compound	case	method	remark	solute segregation energy, referenced to a substitutional site in bulk Cu (negative values favour segregation) [eV]
Au solute at the Σ9(221)[1-10] STGB in fcc Cu	substituting for Cu 3.4 Å from the boundary plane, one solute atom per 0.77 nm²	r²SCAN	this method missed its lab check	-0.03